Calculated properties

Calculations on an O vacancy near the interface of orthorhombic Hf0.5Zr0.5O2(100) on amorphous SiO2 (interface 1 + 1.8 Å into o-Hf0.5Zr0.5O2, 2 hafnium + 1 zirconium neighbours) with TASK (remark: one site in one model; shallow levels aren't counted; the defect moves or rebonds away from this site) yield a stable charge with the Fermi level at the VBM of orthorhombic Hf0.5Zr0.5O2 of 2 e and a stable charge with the Fermi level at the CBM of orthorhombic Hf0.5Zr0.5O2 of -2 e.